half-Heusler NiSbSc (temperature: 600, bands: hse06, doping: 19) was studied in Boltzmann transport with scattering in proportion to the density of states (r²SCAN's bands fitted to HSE06's, with spin-orbit coupling), where its Seebeck coefficient α at 600 K for 10¹⁹ cm⁻³ electron doping with relaxation time τ ∝ 1/DOS equals -127 uV/K and its Seebeck coefficient at 600 K and a hole concentration of 10¹⁹ cm⁻³ (scattering rate proportional to the DOS) equals 270 uV/K.
Within Boltzmann transport with scattering in proportion to the density of states (r²SCAN's bands fitted to HSE06's, with spin-orbit coupling), SSiTe [P2_1/c, no. 14] (temperature: 600, bands: hse06, doping: 19) is found to have a Seebeck coefficient α at 600 K for 10¹⁹ cm⁻³ electron doping with relaxation time τ ∝ 1/DOS of -416 uV/K and a Seebeck coefficient at 600 K and a hole concentration of 10¹⁹ cm⁻³ (scattering rate proportional to the DOS) of 529 uV/K.
wurtzite-stannite Cu2HgS4Si (temperature: 600, bands: hse06, doping: 19) was studied in Boltzmann transport with scattering in proportion to the density of states (r²SCAN's bands fitted to HSE06's, with spin-orbit coupling), where its Seebeck coefficient α at 600 K for 10¹⁹ cm⁻³ electron doping with relaxation time τ ∝ 1/DOS equals -160 uV/K and its Seebeck coefficient at 600 K and a hole concentration of 10¹⁹ cm⁻³ (scattering rate proportional to the DOS) equals 377 uV/K.
CdHg2Te3 [Cc, no. 9] (temperature: 600, bands: hse06, doping: 19) was studied in Boltzmann transport with scattering in proportion to the density of states (r²SCAN's bands fitted to HSE06's, with spin-orbit coupling), where its Seebeck coefficient α at 600 K for 10¹⁹ cm⁻³ electron doping with relaxation time τ ∝ 1/DOS equals -5 uV/K and its Seebeck coefficient at 600 K and a hole concentration of 10¹⁹ cm⁻³ (scattering rate proportional to the DOS) equals -218 uV/K.
Within Boltzmann transport with scattering in proportion to the density of states (r²SCAN's bands fitted to HSE06's, with spin-orbit coupling), BaSSe2 [P2_1, no. 4] (temperature: 600, bands: hse06, doping: 19) is found to have a Seebeck coefficient α at 600 K for 10¹⁹ cm⁻³ electron doping with relaxation time τ ∝ 1/DOS of -338 uV/K and a Seebeck coefficient at 600 K and a hole concentration of 10¹⁹ cm⁻³ (scattering rate proportional to the DOS) of 434 uV/K.
Cu2InGaSeS3 [P1] (temperature: 600, bands: hse06, doping: 19) was studied in Boltzmann transport with scattering in proportion to the density of states (r²SCAN's bands fitted to HSE06's, with spin-orbit coupling), where its Seebeck coefficient α at 600 K for 10¹⁹ cm⁻³ electron doping with relaxation time τ ∝ 1/DOS equals -118 uV/K and its Seebeck coefficient at 600 K and a hole concentration of 10¹⁹ cm⁻³ (scattering rate proportional to the DOS) equals 375 uV/K.